Calculated properties

Compound	Space group	Case	Method	Remark	Mean interlayer d-spacing [angstrom]
HfZrSe2Te2	P2/m	-	rev-vdW-DF2	-	6.534
BiSb3Se2Te4	Pm, #6	-	PBE+D3(BJ)	-	9.755
AlCl3	C2/m	sheet, 2 layers	r2SCAN+D3(BJ)	doubtful	5.827
BiSbS3	Cm, #8	-	PBE+D3(BJ)	-	8.803